| Crystal | Symmetry | Theory | Remark | Result |
|---|---|---|---|---|
| orthorhombic NaSb<sub>3</sub>O<sub>4</sub>Cl<sub>2</sub> | Amm2 | HSE06 hybrid DFT | - | calculated bandgap 2.81 eV |
| tetragonal NbPt<sub>2</sub>Be | P4/mmm | r2SCAN meta-GGA | - | interband contribution to ε<sub>2</sub> at 3 eV 15; interband contribution to ε<sub>2</sub> at 5 eV 11 |
| Cu2IBr4 | P1 | r²SCAN+rVV10 | - | net spin moment 0.14 Bohr magnetons per atom |
| orthorhombic V<sub>2</sub>CoPd<sub>6</sub> | Fmmm | r2SCAN meta-GGA | - | absolute value of the nuclear quadrupole coupling constant of cobalt 28.8 MHz; highest Co NQR frequency 6.18 MHz |
| cubic Sr<sub>11</sub>Al<sub>4</sub>Sn<sub>3</sub> | Fm-3m | r2SCAN meta-GGA | - | formation energy -0.48 eV/atom |
| tetragonal HfMn<sub>4</sub>P<sub>2</sub> | P4<sub>2</sub>/mnm | r2SCAN meta-GGA | - | calculated bandgap 0.00 eV |
| antiperovskite Ho<sub>3</sub>InN | - | r2SCAN meta-GGA | metallic, and in good metals electrons carry most of the heat | K/G 1.33; v<sub>l</sub> 4.52 km s⁻¹; shear sound velocity 2.77 km s⁻¹; mean sound velocity v<sub>m</sub> 3.06 km s⁻¹; θ<sub>Debye</sub> 327 K; minimum lattice thermal conductivity 0.72 W m⁻¹ K⁻¹ |
| orthorhombic LaY<sub>3</sub>Pd<sub>2</sub> | Pmc2<sub>1</sub> | r2SCAN meta-GGA | - | principal component of the electric field gradient at the lanthanum site 6.39 ×10²¹ V/m²; La-site field-gradient asymmetry parameter 0.62; absolute value of the nuclear quadrupole coupling constant of lanthanum 31.8 MHz; highest La NQR frequency 6.55 MHz |
| hexagonal Y<sub>5</sub>Sb<sub>3</sub>F | P6<sub>3</sub>/mcm | r2SCAN meta-GGA | - | 4d orbital population per Y atom (occupied states) 2.2; normalized first moment of the occupied Y 4d projected density of states about E<sub>F</sub> -2.31 eV; 5s orbital population per Sb atom (occupied states) 1.5; normalized first moment of the occupied Sb 5s projected density of states about E<sub>F</sub> -10.16 eV; 5p orbital population per Sb atom (occupied states) 3.7; normalized first moment of the occupied Sb 5p projected density of states about E<sub>F</sub> -3.41 eV |
| cubic V<sub>6</sub>RhSn | Pm-3 | r2SCAN meta-GGA | - | volume scaling exponent of the magnetic moment 17.1; bulk modulus of elasticity 160 GPa |
| C13H15O4P | P21 | r²SCAN+rVV10 | - | formation energy -0.38 eV/atom |
| M-GdTaO<sub>4</sub> | - | r2SCAN meta-GGA | - | bulk modulus 158 GPa |